First-principles data

LiMg6 (space group P63/m); r2SCAN; mass density: 1.64 g/cm^3; energy relative to competing phases: 3 meV/atom; cohesive energy (E_coh): 1.71 eV atom⁻¹; N(E_F): 0.31 per eV per atom
Ba2O (space group P4/nmm, #129); r2SCAN; mass density: 3.86 g/cm^3; energy relative to competing phases: 51 meV/atom; cohesive energy (E_coh): 4.11 eV atom⁻¹; N(E_F): 0.35 per eV per atom
InGeS3 (space group R-3, #148); r2SCAN+rVV10; mass density: 4.23 g/cm^3; energy relative to competing phases: -8 meV/atom; cohesive energy (E_coh): 3.76 eV atom⁻¹
indium germanate (space group P2_1, #4), ISPIN = 1; r2SCAN; mass density: 5.73 g/cm^3; cohesive energy (E_coh): 4.78 eV atom⁻¹
BaPdGa6 (space group P4/mmm, #123); r2SCAN; mass density: 6.80 g/cm^3; energy relative to competing phases: -6 meV/atom; cohesive energy (E_coh): 3.40 eV atom⁻¹; N(E_F): 0.29 per eV per atom
copper tantalum telluride (space group P-43m, #215); r2SCAN+rVV10; mass density: 7.12 g/cm^3; energy relative to competing phases: -70 meV/atom; cohesive energy (E_coh): 4.14 eV atom⁻¹
copper molybdate-III; r2SCAN; mass density: 5.56 g/cm^3; energy relative to competing phases: -7 meV/atom; cohesive energy (E_coh): 5.13 eV atom⁻¹
Y8C5 (space group C2/m, #12); r2SCAN; mass density: 4.71 g/cm^3; cohesive energy (E_coh): 5.84 eV atom⁻¹
La3CuGeSe7 (space group P6_3, #173); r2SCAN+rVV10; mass density: 6.00 g/cm^3; energy relative to competing phases: -48 meV/atom; cohesive energy (E_coh): 4.96 eV atom⁻¹
Tc2CoSn3 (space group Cmmm); r2SCAN; mass density: 8.75 g/cm^3; energy relative to competing phases: 96 meV/atom; cohesive energy (E_coh): 4.38 eV atom⁻¹; N(E_F): 0.54 per eV per atom
SnAsTe3 (space group R3m, #160); optB86b-vdW; mass density: 6.48 g/cm^3; energy relative to competing phases: 28 meV/atom; N(E_F): 0.55 per eV per atom
InGe2Te3 (space group Immm, #71); r2SCAN+rVV10; mass density: 6.49 g/cm^3; energy relative to competing phases: 92 meV/atom; cohesive energy (E_coh): 3.16 eV atom⁻¹; N(E_F): 0.38 per eV per atom
SrAlTaO5 (space group C2/c, #15); r2SCAN; mass density: 5.87 g/cm^3; energy relative to competing phases: 9 meV/atom; cohesive energy (E_coh): 6.76 eV atom⁻¹
KCu3Te3 (space group R-3); HSE06; mass density: 5.23 g/cm^3; energy relative to competing phases: 55 meV/atom
Sr2FePdO6 (space group R-3, #148); r2SCAN; mass density: 6.13 g/cm^3; energy relative to competing phases: 39 meV/atom; cohesive energy (E_coh): 4.86 eV atom⁻¹; N(E_F): 0.17 per eV per atom
tin tungstate (space group Pnna, #52); r2SCAN+rVV10; mass density: 7.49 g/cm^3; energy relative to competing phases: 4 meV/atom; cohesive energy (E_coh): 5.94 eV atom⁻¹
Y2B4C (space group Immm, #71); r2SCAN; mass density: 4.75 g/cm^3; energy relative to competing phases: -6 meV/atom; cohesive energy (E_coh): 6.45 eV atom⁻¹; N(E_F): 0.22 per eV per atom
SrZnGe (space group P-6m2, #187); r2SCAN; mass density: 5.07 g/cm^3; energy relative to competing phases: 30 meV/atom; cohesive energy (E_coh): 2.98 eV atom⁻¹; N(E_F): 0.34 per eV per atom
BaIrIn4 (space group Pmma, #51); rev-vdW-DF2; mass density: 8.57 g/cm^3; energy relative to competing phases: -9 meV/atom; N(E_F): 0.33 per eV per atom
ordered Sc1.5Ga0.5N (space group P6_3/mmc, #194); r2SCAN; mass density: 4.52 g/cm^3; energy relative to competing phases: 39 meV/atom; cohesive energy (E_coh): 5.73 eV atom⁻¹; N(E_F): 0.32 per eV per atom
layered perovskite strontium pyroniobate (space group Cmc2_1, #36); r2SCAN; mass density: 5.15 g/cm^3; energy relative to competing phases: -9 meV/atom; cohesive energy (E_coh): 6.50 eV atom⁻¹; vs experimental value: density = 5.206 g/cm³ (from XRD lattice parameters)
ScInSe3 (space group Cmc2_1, #36); r2SCAN+rVV10; mass density: 5.15 g/cm^3; energy relative to competing phases: 62 meV/atom; cohesive energy (E_coh): 4.24 eV atom⁻¹
Gd3FeO6 (space group Cmc2_1, #36); r2SCAN; mass density: 7.47 g/cm^3; energy relative to competing phases: 0 meV/atom; cohesive energy (E_coh): 6.61 eV atom⁻¹
Cs2HgAlBr6 (space group Fm-3m); r2SCAN+rVV10; mass density: 4.94 g/cm^3; energy relative to competing phases: 99 meV/atom; cohesive energy (E_coh): 2.87 eV atom⁻¹; N(E_F): 0.17 per eV per atom